N$_5$Ta$_3$ (Cmcm, #63), Ti$_\text{i}$, using elemental reference phases for the atomic chemical potentials; r²SCAN with HSE06 band edges (remark: a lower state may be missing; not checked against measurements); formation energy with Fermi level in mid gap: -3.66 eV; most stable charge with Fermi level in mid gap: 4 e
AsIn, Ru$_\text{In}$, using elemental reference phases for the atomic chemical potentials; rev-vdW-DF2 with HSE06 band edges (remark: not checked against measurements); formation energy with Fermi level in mid gap: 1.55 eV; most stable charge with Fermi level in mid gap: 1 e
ordered Hf$_{0.5}$Zr$_{0.5}$O$_2$ (Cmmm, #65), B$_\text{Hf}$, using elemental reference phases for the atomic chemical potentials; rev-vdW-DF2 with HSE06 band edges (remark: not checked against measurements); formation energy with Fermi level in mid gap: 5.81 eV; most stable charge with Fermi level in mid gap: -1 e
HfO2 (Pca21), As on Hf's site, with the pure elements as reservoirs; r²SCAN with HSE06 band edges (remark: not checked against measurements); formation energy with Fermi level in mid gap: 8.29 eV; most stable charge with Fermi level in mid gap: -1 e
2H-WS2 (P63/mmc), interstitial C, with the pure elements as reservoirs; r²SCAN+rVV10 with HSE06 band edges (remark: a lower state may be missing; not checked against measurements); formation energy with Fermi level in mid gap: 3.62 eV; most stable charge with Fermi level in mid gap: -1 e
SeZn, Cl$_\text{i}$, using elemental reference phases for the atomic chemical potentials; rev-vdW-DF2 with HSE06 band edges (remark: a lower state may be missing; not checked against measurements); formation energy with Fermi level in mid gap: 1.44 eV; most stable charge with Fermi level in mid gap: 1 e
FeSi-type RuSi (P2$_1$3, #198), Sb$_\text{Si}$, using elemental reference phases for the atomic chemical potentials; r²SCAN with HSE06 band edges (remark: an unsure finite-size correction; not checked against measurements); formation energy with Fermi level in mid gap: 2.34 eV; most stable charge with Fermi level in mid gap: 1 e
alpha-GeSe (Pnma), Ni on Ge's site, with the pure elements as reservoirs; r²SCAN+rVV10 with HSE06 band edges (remark: not checked against measurements); formation energy with Fermi level in mid gap: 0.67 eV; most stable charge with Fermi level in mid gap: -1 e
wurtzite CdS (P63mc), Ga on Cd's site, with the pure elements as reservoirs; HSE06 (remark: not checked against measurements); formation energy with Fermi level in mid gap: -0.55 eV; most stable charge with Fermi level in mid gap: 1 e; formation energy with Fermi level at valence band top (charge +1): -1.66 eV
zinc-blende GaAs (F-43m), K on Ga's site, with the pure elements as reservoirs; rev-vdW-DF2 with HSE06 band edges (remark: not converged with the cell's size; not checked against measurements); formation energy with Fermi level in mid gap: 2.81 eV; most stable charge with Fermi level in mid gap: -1 e
wurtzite AlN (P63mc), Ce on Al's site, with the pure elements as reservoirs; r²SCAN with HSE06 band edges (remark: not converged with the cell's size; not checked against measurements); formation energy with Fermi level in mid gap: 2.89 eV; most stable charge with Fermi level in mid gap: 1 e
sinoite (N$_2$OSi$_2$), Sr$_\text{Si}$, using elemental reference phases for the atomic chemical potentials; HSE06 (remark: not checked against measurements); formation energy with Fermi level in mid gap: 5.18 eV; most stable charge with Fermi level in mid gap: -2 e; formation energy with Fermi level at valence band top (charge +2): 4.91 eV; formation energy with Fermi level at valence band top (charge -1): 8.91 eV; formation energy with Fermi level at valence band top (charge -2): 11.78 eV
β-CSi, Sn$_\text{Si}$, using elemental reference phases for the atomic chemical potentials; HSE06 (remark: not checked against measurements); formation energy with Fermi level in mid gap: 3.00 eV; most stable charge with Fermi level in mid gap: 0.00 e; formation energy with Fermi level at valence band top (charge 0): 3.00 eV
cubic Y2O3 (Ia-3), Mo on Y's site, on the 8a site with 6 O neighbours at a mean 2.28 Å, with the pure elements as reservoirs; HSE06 (remark: a hybrid suits this metal reservoir poorly; not checked against measurements); formation energy with Fermi level in mid gap: 5.22 eV; most stable charge with Fermi level in mid gap: 1 e; formation energy with Fermi level at valence band top (charge +3): -2.04 eV; formation energy with Fermi level at valence band top (charge +2): -0.21 eV; formation energy with Fermi level at valence band top (charge +1): 2.39 eV; formation energy with Fermi level at valence band top (charge 0): 5.62 eV
wurtzite CdSe, Cl$_\text{Se}$, using elemental reference phases for the atomic chemical potentials; rev-vdW-DF2 with HSE06 band edges (remark: not checked against measurements); formation energy with Fermi level in mid gap: -0.90 eV; most stable charge with Fermi level in mid gap: 1 e
CuAu-ordered Ga$_{0.5}$Al$_{0.5}$As, Ta$_\text{Al}$, ordered alloy, chemical potentials referenced to the elemental phases; rev-vdW-DF2 with HSE06 band edges (remark: not checked against measurements); formation energy with Fermi level in mid gap: 2.96 eV; most stable charge with Fermi level in mid gap: 1 e
ordered Ga$_{0.125}$Al$_{0.875}$N (Cm, #8), Si$_\text{i}$, ordered alloy, chemical potentials referenced to the elemental phases; r²SCAN with HSE06 band edges (remark: a lower state may be missing; an unsure finite-size correction; not checked against measurements); formation energy with Fermi level in mid gap: 7.47 eV; most stable charge with Fermi level in mid gap: 2 e
ordered Ge$_{0.25}$Si$_{0.75}$ (P$\bar{4}$m2, #115), H$_\text{Ge}$, ordered alloy, chemical potentials referenced to the elemental phases; rev-vdW-DF2 with HSE06 band edges (remark: not checked against measurements); formation energy with Fermi level in mid gap: 2.84 eV; most stable charge with Fermi level in mid gap: -1 e
GaN, vanadium on the Ga site, using elemental reference phases for the atomic chemical potentials; rev-vdW-DF2 with HSE06 band edges (remark: not checked against measurements); formation energy with Fermi level in mid gap: -0.13 eV; most stable charge with Fermi level in mid gap: 1 e
1T-HfS$_2$, Ge$_\text{Hf}$, using elemental reference phases for the atomic chemical potentials; HSE06 (remark: a hybrid suits this metal reservoir poorly; not checked against measurements); formation energy with Fermi level in mid gap: 5.27 eV; most stable charge with Fermi level in mid gap: 0.00 e; formation energy with Fermi level at valence band top (charge +2): 5.08 eV; formation energy with Fermi level at valence band top (charge 0): 5.27 eV; formation energy with Fermi level at valence band top (charge -1): 6.47 eV; formation energy with Fermi level at valence band top (charge -2): 7.71 eV
rhombohedral FOY (R$\bar{3}$m, #166), W$_\text{Y}$, using elemental reference phases for the atomic chemical potentials; rev-vdW-DF2 with HSE06 band edges (remark: not checked against measurements); formation energy with Fermi level in mid gap: 7.13 eV; most stable charge with Fermi level in mid gap: 2 e
In3AlAs4 (P-43m), Cr on Al's site, an ordered alloy, with the pure elements as reservoirs; HSE06 (remark: a hybrid suits this metal reservoir poorly; not checked against measurements); formation energy with Fermi level in mid gap: 1.71 eV; most stable charge with Fermi level in mid gap: 0.00 e; formation energy with Fermi level at valence band top (charge +1): 1.54 eV; formation energy with Fermi level at valence band top (charge 0): 1.71 eV; formation energy with Fermi level at valence band top (charge -1): 2.37 eV
ZrO2 (P42/nmc), Y on Zr's site, with the pure elements as reservoirs; HSE06 (remark: a hybrid suits this metal reservoir poorly; not checked against measurements); formation energy with Fermi level in mid gap: 0.57 eV; most stable charge with Fermi level in mid gap: -1 e; formation energy with Fermi level at valence band top (charge -1): 3.44 eV
B$_4$C (Cm, #8), Ge$_\text{C}$, Wyckoff site 2a, coordination number 6 with B ligands, mean distance 1.74 Å, each chemical potential equal to the energy per atom of the pure element; rev-vdW-DF2 with HSE06 band edges (remark: not checked against measurements); formation energy with Fermi level in mid gap: 2.64 eV; most stable charge with Fermi level in mid gap: 0.00 e